Computed values

TlCu2I3 (space group Cmcm, orthorhombic) by r2SCAN+rVV10 → electron effective mass 0.30 electron masses
ZrGeTe4 (space group Cmc21, orthorhombic) by r²SCAN → electron effective mass 0.36 electron masses